{"formula": "clean monoclinic ZrO2(-111) surface", "case": "surface Zr atom (bonded to 6 O, and to F of the adsorbate; 1.1 Å below the adsorbate-free surface's top heavy atom; one of 2 alike) beside intact adsorbed hexafluorobutadiene, surface coverage 0.75 nm⁻²", "xc": "PBEsol ΔSCF on r2SCAN+rVV10 geometries", "remark": "its lab check passed, but had no case like this; its calibration, in a metal, may not carry over; at best metastable, as a reacted form is lower; less sure for a transition metal in a compound", "Zr 3d5/2 binding energy (referenced to the vacuum level of the adsorbate-free surface, calibrated to one measured line) [eV]": 186.55}